Simulation summary

Calculations on In<sub>4</sub>P<sub>3</sub>Bi [No. 215] with GFN1-xTB (tight binding) yield a volume of 30.0 Å³ per atom.
Calculations on Al<sub>4</sub>NPAs<sub>2</sub> [No. 111] (+1% (001) biaxial strain) with TM yield a volume of 18.4 Å³ per atom.